## Sc7Sn in Fm-3m
DFT-r2SCAN results
states at Fermi level with spin-orbit coupling: 0.71 per eV per atom

## LiSn2SbTe4 in P2/m, 119Sn Mössbauer spectrum
r2SCAN+rVV10 results
mean isomer shift against CaSnO3 or SnO2: 3.41 mm/s

## Sc2PdAu in P4/mmm
DFT-r2SCAN results
shear modulus: 37.7 GPa
Young's modulus: 102 GPa
Poisson ratio: 0.36
density: 8.76 g/cm³
hydrostatic bulk modulus: 119 GPa
universal anisotropy index: 0.11

## Cu2Au6In in C2/m
DFT-r2SCAN results
plasma frequency: 7.34 eV
rms Fermi velocity: 11.6 ×10⁵ m/s
resistivity times mean free path: 10.9 ×10⁻¹⁶ Ω m²
lowest plasma frequency: 6.77 eV
highest plasma frequency: 8.05 eV
resistivity times mean free path along best axis: 9.08 ×10⁻¹⁶ Ω m²

## Ag2InSnSe4 in Pmn21
r2SCAN+rVV10 results
states at the Fermi level: 0.20 per eV per atom

## Cd2PaVO6 in R3
DFT-r2SCAN results
electron effective mass: 0.94 m_e

## NbIr2Pt in P4/mmm
DFT-r2SCAN results
interband ε2 (0.5 eV): 21
interband ε2 (0.75 eV): 28
interband ε2 (1 eV): 38
interband ε2 (1.25 eV): 31
interband ε2 (1.5 eV): 30
interband ε2 (2 eV): 42

## Ti3Ta3N in Fd-3m
DFT-r2SCAN results
formation energy: -0.31 eV/atom

## chalcopyrite MgSnP2
r2SCAN shifted to the HSE06 gap results
refractive index at long wavelengths: 2.84
electronic permittivity: 8.07
refractive index at 589 nm: 3.28
birefringence at long wavelengths: 0.035
birefringence at 589 nm: 0.115
onset of direct absorption at 1 per μm: 2.19 eV

## WNiRh2 in Pmmn
DFT-r2SCAN results
field gradient Vzz (W): 5.96 ×10²¹ V/m²
field gradient's asymmetry (W): 0.32
field gradient Vzz (Ni): -2.71 ×10²¹ V/m²
field gradient's asymmetry (Ni): 0.93
quadrupole coupling size (Ni): 10.6 MHz
highest NQR line (Ni): 6.03 MHz

## Nb3SnB2 in P6_3/mmc
DFT-r2SCAN results
interband ε2 (3 eV): 18
interband ε2 (5 eV): 15

## La2Au4GaSi3 in P-4m2
DFT-r2SCAN results
resistivity times mean free path along worst axis: 26.0 ×10⁻¹⁶ Ω m²

## Na3PtSc3O8 in R-3m
DFT-r2SCAN results
quadrupole coupling size (Sc): 18.1 MHz
highest NQR line (Sc): 3.88 MHz

## TiCoCu in I4mm
r2SCAN+SOC results
orbital moments (spins along c, Ti): -0.007 μB
orbital moments (spins along c, Co): 0.047 μB
orbital moments (spins along a, Ti): -0.008 μB
orbital moments (spins along a, Co): 0.049 μB

## Sr2IrIn8 in P4/mmm
DFT-r2SCAN results
nearest neighbours (Ir–In): 2.79 Å
nearest neighbours (In–In): 2.93 Å
nearest neighbours (Sr–In): 3.33 Å

## Ta2ZnC in P6_3/mmc
DFT-r2SCAN results
interband ε2 (3 eV): 13
interband ε2 (5 eV): 8.0

## CuCrO2 in R-3m
r2SCAN+U shifted to the HSE06 gap results
onset of direct absorption at 1 per μm: 3.69 eV
calculated onset above band gap: 0.43 eV
onset of direct absorption at 10 per μm: 3.88 eV
direct absorption at 589 nm: 0.00 per μm
efficiency of an ideal solar cell 0.5 μm thick by direct absorption: 0.7 %

## RbKFe2Cl8 in C2/m
r2SCAN+U+rVV10 results
mean Bader basin volume (Rb): 28.9 Å³
mean Bader basin volume (K): 22.3 Å³
mean Bader basin volume (Fe): 11.1 Å³
mean Bader basin volume (Cl): 34.1 Å³

## SrAu2Si2 in I4/mmm
DFT-r2SCAN results
colour CIELAB (L*): 72
colour CIELAB (a*): 3
colour CIELAB (b*): -5
colour CIELAB (C*): 6

## Sr2Sc2Bi2S in I4/mmm
r2SCAN+rVV10 results
shear modulus: 24.9 GPa
Young's modulus: 63.9 GPa
Poisson ratio: 0.29
density: 5.81 g/cm³
hydrostatic bulk modulus: 49.4 GPa
universal anisotropy index: 1.2

## Ba2SrUO6 in P21/c
r2SCAN shifted to the HSE06 gap+SOC results
onset of direct absorption at 1 per μm: 4.47 eV
calculated onset above band gap: 0.64 eV
onset of direct absorption at 10 per μm: 5.47 eV
direct absorption at 589 nm: 0.00 per μm
efficiency of an ideal solar cell 0.5 μm thick by direct absorption: 0.0 %

## CsTbBeSe3 in Cmcm
r2SCAN+rVV10 results
remark: 4f levels left out
energy above hull: 22 meV/atom
density: 5.19 g/cm³

## Mn3F8·12H2O in P-1
r2SCAN+U+rVV10 shifted to the HSE06 gap results
onset of direct absorption at 1 per μm: 2.80 eV
calculated onset above band gap: 0.00 eV
onset of direct absorption at 10 per μm: 6.60 eV
direct absorption at 589 nm: 0.00 per μm
efficiency of an ideal solar cell 0.5 μm thick by direct absorption: 3.0 %

## TaV6Mo5 in Cmmm
DFT-r2SCAN results
states at Fermi level with spin-orbit coupling: 0.92 per eV per atom